compound & theory & remark & nearest-neighbor Ir distance at the saddle point of the minimum-barrier hop [Å] & transition-state height above the clean surface's topmost atom, for the lowest-barrier hop [Å] & net atomic charge from Bader analysis at the saddle of the easiest hop [e] & magnitude of the adatom's Hirshfeld magnetic moment (spin only) at the easiest hop's transition state [μB] \\
\hline
isolated Os adatom on Ir(111) & r2SCAN+rVV10 & functionals disagree on its spin & 2.37 & 1.88 & 0.20 & 2.31 \\